First-principles data

Compound, Symmetry, System, Method, Remark, Smallest-magnitude principal value of the ²⁹Si hyperfine tensor [MHz], Median-magnitude eigenvalue of A(²⁹Si) [MHz], ²⁹Si principal hyperfine coupling constant of largest magnitude [MHz]
4H-SiC, P63mc, "Re on Si's site, 4H polytype, charge 0, spin 1/2, on the hexagonal site of Si, about Cs symmetry, nucleus: Si with 4 C at 1.88 to 1.89 Å, 3.14 Å from the atom with the most spin, mean of 2 alike", HSE06 hybrid DFT, a mean over unlike nuclei or directions; the isotropic part lacks core polarization, -9.65, -10.2, -13.9
diamond cubic Si, Fd-3m, "Au on Si's site next to interstitial Mn, charge -1, spin 5/2, about C3v symmetry, nucleus: Si with 3 Si at 2.33 to 2.39 Å, 1 Au at 2.43 Å and 1 Mn at 2.76 Å, 2.76 Å from the atom with the most spin, mean of 3 alike", HSE06 hybrid DFT, "sensitive to the k-mesh; rough, as it's sensitive to the k-mesh; the isotropic part lacks core polarization", -4.79, -5.33, -8.79